## WC-type MoN [P-6m2]
PBE+D3(BJ) results
electronic density of states near the Fermi level (within about 0.2 eV): 0.542 states/eV per atom
Fermi-surface average of vF: 6.286 10⁵ m/s
energy relative to the NiAs-type phase: 91.47 meV atom⁻¹

## BaTi2HfO6 [R32]
vdW-DF-cx results
electronic density of states near the Fermi level (within about 0.2 eV): 0.377 states/eV per atom
spin polarisation in the vicinity of the Fermi level: 53.34 %
maximum spin magnetic moment on a single atom: 0.696 μB

## Ca2SbVO6 [No. 87]
LDA results
electronic density of states near the Fermi level (within about 0.2 eV): 0.487 states/eV per atom
spin polarisation in the vicinity of the Fermi level: 98.44 %
maximum spin magnetic moment on a single atom: 1.928 μB

## VSeTe [No. 164]
PBE results
remark: doubtful
electronic density of states near the Fermi level (within about 0.2 eV): 0.242 states/eV per atom
spin polarisation in the vicinity of the Fermi level: -44.55 %